First-principles data

bare (0001) face of ruthenium, reaction CoCp2 → C10H9Co* + H* (by C-H scission; CoCp2 = bis(cyclopentadienyl)cobalt) at a full inhibitor layer of butanethiol (bound by BuSH → C4H9S* + ½ H2; 5.7 per nm²), less one molecule per cell,, simulation cell cross-section 1.57 nm²
functional: r2SCAN+rVV10
remark: the inhibitors move aside, over an unknown barrier
Bader charge of the reacting Ru atom at the transition state: 0.09 e
Bader charge of the reacting C atom at the transition state: -0.26 e
Bader charge of the reacting H atom at the transition state: -0.03 e